Calculated properties

DFT-HSE06 predicts that Y$_2$(CN$_2$)NBr in Cmmm has a computed band gap of 2.89 eV.
DFT-HSE06 predicts that Cs$_2$KSnSb$_2$ in Ibam has a computed band gap of 0.00 eV.
DFT-r2SCAN gives Ni$_2$RhPt$_8$ in P$\bar{1}$ a computed band gap of 0.00 eV.
DFT-HSE06 gives Sr$_2$ScZrO$_6$ in C2/m a computed band gap of 0.00 eV.
DFT-r2SCAN predicts that Sc4Zr in Cmmm has a computed band gap of 0.00 eV.
DFT-HSE06 gives Na$_5$Tm$_4$Si$_4$O$_{16}$F in I$\bar{4}$ (remark: 4f levels left out) a computed band gap of 6.77 eV.
r2SCAN+U gives TlNiGaO$_4$ in Imma a computed band gap of 0.89 eV.
DFT-HSE06 gives RaCoIO$_6$ in P312 a computed band gap of 3.96 eV.